DFT results

Calculations on Ir3Rh (Pm-3m, cubic) with r2SCAN yield an average Bader volume of Rh of 12.7 Å3 and an average Bader volume of Ir of 14.5 Å3.